First-principles data

When In3AlN4 (Cm) is calculated with r2SCAN, the elastic constant (C11) is 255 GPa, the elastic constant (C12) is 98.9 GPa, the elastic constant (C13) is 114 GPa, the elastic constant (C22) is 247 GPa, the elastic constant (C23) is 109 GPa and the elastic constant (C33) is 242 GPa. We ran r2SCAN on Mg2SnGeN4 (Pmn21) and found that its elastic constant (C44) is 77.5 GPa, its elastic constant (C55) is 68.3 GPa and its elastic constant (C66) is 63.8 GPa.